Simulation summary

1. near-interface oxygen vacancy at SiO2/4H-SiC(11-20), 2.0 Å from interface 1 in a-SiO2, coordinated by 2 Si: TASK (remark: one site in one model; the same calculation in HSE06 missed its lab check) effective correlation energy U (charge +1) -0.47 eV
2. Pd4Nb5As4 (space group #87), r2SCAN-relaxed structure: HSE06 + Boltzmann transport with a constant mean free path (remark: the same calculation in r2SCAN missed its lab check) apparent carrier density from the size of the mean Hall coefficient at 295 K 1.33 ×10²² cm⁻³, Hall mobility at 295 K per nm of mean free path 1.80 cm²/(V s)
3. isolated Be⁰–V⁰ atom pair, spin treatment: unrestricted, state: lowest found: scalar-relativistic r²SCAN net number of unpaired spins (0.07 Å apart) 3, net number of unpaired spins (0.1 Å apart) 3, net number of unpaired spins (0.125 Å apart) 3, net number of unpaired spins (0.15 Å apart) 3, net number of unpaired spins (0.25 Å apart) 1, net number of unpaired spins (0.3 Å apart) 1
4. hcp cobalt metal, Mg-vacancy complex, most stable configuration on the diffusion path: PBEsol (remark: a rival form or path lies close; the same calculation in RPBE missed its lab check) lowest principal value of the elastic dipole (positive if it expands the crystal) -0.5 eV, middle principal value of the elastic dipole (positive if it expands the crystal) 1.3 eV, highest principal value of the elastic dipole (positive if it expands the crystal) 5.8 eV
5. bare Mo(110) versus amorphous Si3N4 with 4.3 NH2 and 4.3 NH per nm², initial uptake of tricarbonyl(cycloheptatriene)molybdenum after the inhibitor butanal (100 Pa; a full layer wherever it stays), precursor at 10 Pa: transition-state theory on rev-vdW-DF2//r²SCAN+rVV10 (no better than guessing on published processes) (remark: this method missed its lab check on sticking probabilities; first steps on ideal surfaces, not a film's selectivity; one patch of a glass that a learned potential made; the slab has a lower form; this approach missed its lab check on selectivity; uptake on Mo(110) may be too low) log10 of the uptake rate on Mo(110) over that on Si3N4 (150 °C) -35.8, log10 of the uptake rate on Mo(110) over that on Si3N4 (250 °C) -29.5, log10 of the uptake rate on Mo(110) over that on Si3N4 (350 °C) -25.2
6. F on O's site in amorphous In-Ga-Zn oxide (In:Ga:Zn = 1:1:4), at an O site originally bonded to Ga at 1.86 Å, Zn at 2.06 Å, In at 2.09 Å: HSE06 (relaxed in HSE06) (remark: a learned potential made the glass; not checked against measurements; one site in one model; may include the glass's own relaxation; includes a lasting rearrangement of the glass) transition level below conduction band (+1/-1) -0.99 eV
7. ring opening of adsorbed cyclo[C(CH3)(O)CHCHCHCH] to CH3C(O)CHCHCHCH* on Ir(211): harmonic transition-state theory on optB88-vdW//rev-vdW-DF2 (remark: the same calculation in rev-vdW-DF2 missed its lab check on barriers) log10 of the forward rate constant in s⁻¹ (200 °C) 2.7, log10 of the forward rate constant in s⁻¹ (300 °C) 4.5, log10 of the forward rate constant in s⁻¹ (400 °C) 5.9, log10 of the backward rate constant in s⁻¹ (300 °C) 2.7
8. In dangling bond with two As and one O back bonds near the interface between HfO2 and In-terminated InAs(001), 0.3 Å into the InAs from interface 1, the upper cation-terminated (001) face of InAs against HfO2, total charge +1, reaction: In-H + H on an anion → bare In + H2: HSE06 (remark: one path at one site in one model; an end point may not be fully relaxed; not checked against measurements) energy of the initial state relative to the neutral dangling bond alone, H2 in the gas and a hole at the valence edge of InAs -1.51 eV, energy of the transition state relative to the neutral dangling bond alone, H2 in the gas and a hole at the valence edge of InAs -0.69 eV
9. SiI4 adsorbed on hydroxylated monoclinic HfO2(-111), with 2.3 terminal OH and 2.3 bridging OH per nm², coverage 0.76 per nm², reacted: split into SiI3 (on Hf and O) and I (on Hf), 1 I-Si bond opened: rev-vdW-DF2//r²SCAN+rVV10 (remark: not checked against measurements; other products may be lower) reactive adsorption energy from the gas (negative if exothermic) -2.21 eV
10. reaction [Co(NH3)3(H2O)3]³⁺ ⇌ [Co(NH3)3(OH)(H2O)2]²⁺ + H⁺ in aqueous solution: LC-ωPBE-D3(BJ)/SMD//B3LYP-D4 with no outer waters and a literature proton hydration energy (remark: the same calculation in ωB97M-V/SMD missed its lab check; the method's mean absolute error on like measurements is 4.1 log units; a species may have a lower form) pKa at 25 °C 1.5
11. amorphous 1:3:6 indium-gallium-zinc oxide, Zn atom (bonded to 4 O; 3.54 Å from the defect) at an O vacancy holding one H (charge +1; as H on metal; the missing O was bonded to 1 In, 1 Ga and 1 Zn; nearest metals Ga at 2.0 Å, Zn at 2.3 Å, In at 2.7 Å, Zn at 3.3 Å and Zn at 3.5 Å): HSE06 on r²SCAN geometries (remark: such values missed their lab check; a learned potential made the glass; includes a lasting rearrangement of the glass) quadrupole coupling C_Q of ⁶⁷Zn 22.4 MHz
12. cleavage of hydrogen from surface-bound CH2N, with HCN and H both staying adsorbed, on NbSi2(10-12) terminated by silicon: rev-vdW-DF2 C-H distance in the transition state (breaking bond) 1.58 Å, magnitude of the transition state's imaginary frequency (rigid slab) 745 cm-1, net Bader charge on the adsorbate in the transition state -1.79 e, zero-point correction to the forward barrier -0.16 eV
13. TiAl2 (space group #65), exchange of a host Ti atom with a neighboring Ti vacancy, migration vector (0.5, 0.19, 0) in lattice coordinates, length 2.99 Å, a < b setting: RPBE (remark: not checked against measurements; not relaxed in its magnetic state) energy barrier 2.22 eV
14. O vacancy occupied by a single H atom in a-InGaZnO4, defect charge +1, H bridging two In at 1.78 and 2.31 Å, H to nearest O 2.51 Å: r2SCAN (remark: a learned potential made the glass; this method's wavenumbers just missed their lab check) highest harmonic wavenumber of H 1607 cm-1, Bader charge of H -0.41 e
15. the gas-phase reaction SbH2(OiPr) → SbH3 + Me2CO: r²SCAN-D4//PBE0-D3(BJ) (remark: not checked against measurements) activation enthalpy at 298 K (one step) 199.8 kJ/mol
16. 2×1-reconstructed Si(001) with rebonded SB steps, otherwise Cl-terminated, reaction Cl* + H* → HCl(g) (recombinative desorption) at two neighbouring rebonded atoms at a step's foot (Si-Cl and Si-H), cell cross-section 4.73 nm² parallel to the surface: HSE06-D3(BJ)//r²SCAN+rVV10 with a CCSD(T) cluster correction (remark: r2SCAN+rVV10 missed its lab check on barriers; the saddle may be that of another motion) activation barrier 3.00 eV, reverse barrier (from the adsorbed products) 0.05 eV
17. gas-phase reaction SiCl3(Me-amd) → SiCl3 + Me-amd, Me-amd: N,N'-dimethylacetamidinato: CCSD(T)//PBE0-D3(BJ) (remark: not checked against measurements; the program warned about an electronic state) bond dissociation enthalpy at 298 K 442.3 kJ/mol
18. diamond-cubic germanium, monovacancy, total magnetic moment 1 μB for q = -1 and 2 μB for q = -2, metastable configuration at q = -1: HSE06 (remark: the spin is unsure; less sure for a partly filled level; depends on the cell's size; such energies were too low in their lab check) vertical emission energy if radiative (electron capture at charge -1) 0.43 eV, vertical photoionization energy (electron release from charge -2) 0.48 eV, vertical emission energy if radiative (hole capture at charge -2) 0.31 eV, vertical photoionization energy (hole release from charge -1) 0.36 eV
19. β-trisilicon tetranitride, As on the N site, charge +2, on the N site with 3 Si at 1.73 Å, atom: N with 3 Si at 1.89 Å and 1 As at 2.05 Å, 2.0 Å from the defect: PBEsol ΔSCF on r²SCAN geometries (remark: such values missed their lab check) core-level N 1s binding-energy shift (relative to the same site in the perfect crystal) 2.69 eV, core-level N 1s binding-energy shift (relative to the mean over N's sites in the perfect crystal) 2.40 eV
20. a single Ru adatom on W(110) with Ge in a quarter of its top layer: PBEsol (remark: not checked against measurements; the added element's arrangement is assumed) hopping diffusion barrier in the easiest direction 0.869 eV, barrier for exchange with a surface atom 0.214 eV
21. Si-terminated NiSi2(111) slab with Al substituted at one Si site 3.0 Å below the surface: r²SCAN+rVV10 on rescaled rev-vdW-DF2 geometries (remark: the same calculation in rev-vdW-DF2 missed its lab check on pure metals) substitution energy (Al taken from solid Al, Si returned to solid Si) -0.88 eV, segregation energy (from the like site 4.6 Å deep, negative if this site is favored) -0.02 eV
22. gas-phase dissociation SiH3(hmds)⁺ → SiH3⁺ + hmds, hmds: bis(trimethylsilyl)amido: ωB97M-V//ωB97X-D3(BJ) (remark: not checked against measurements) dissociation energy at 0 K 4.28 eV
23. gas-phase reaction GaMe2(OH) → GaMe(OH) + Me: a collision-limit estimate on PBE0-D3(BJ) (remark: not checked against measurements) log10 of an upper bound on the high-pressure rate constant in s⁻¹ (200 °C) -15.2, log10 of an upper bound on the high-pressure rate constant in s⁻¹ (300 °C) -9.3, log10 of an upper bound on the high-pressure rate constant in s⁻¹ (400 °C) -5.3
24. gaseous SnCl3I, name: trichloroiodotin: ωB97M-V//ωB97X-D3(BJ) change in the cation's energy on relaxing from the neutral's geometry -0.51 eV, change in the anion's energy on relaxing from the neutral's geometry -1.15 eV